Calculated properties

formula & space group & system & theory & E$_{form}$ [eV] \\
\hline
Zn$_7$Se$_5$Te$_2$ & #160 & neutral Li at an interstitial site, 42-atom cell, from the pure elements & PET-OMat-S (machine-learned potential) & -0.24 \\